[PBEsol on r2SCAN geometries] ZrSi2 (zirconium disilicide) (space group Cmcm), Cd_Zr (remark: not checked against measurements): solution energy (against bulk Cd and bulk Zr) = 4.76 eV
[rev-vdW-DF2] Si(111), with one OH on each top Si atom, ordered monolayer of the silanetriol C4H12O3Si (O-H* + R-Si(OH)3 → O-Si(OH)2R* + H2O, R = butyl), 3.91 molecules per nm², 2 per cell (remark: not checked against measurements; the silanes aren't cross-linked): reaction energy per molecule (from the uncoated surface and the gas, negative if favourable) = -1.18 eV, reaction energy per area (from the uncoated surface and the gas, negative if favourable) = -4.6 eV/nm²